DFT results

YTiGe (space group P4/nmm, tetragonal) by DFT (r2SCAN) => interband ε2 (0.5 eV) 14, interband ε2 (0.75 eV) 15, interband ε2 (1 eV) 16, interband ε2 (1.25 eV) 22, interband ε2 (1.5 eV) 18, interband ε2 (2 eV) 19
Rb$_2$CuAuS$_2$ (space group C2/m, monoclinic) by r2SCAN+rVV10 => distance to the next valence band 0.33 eV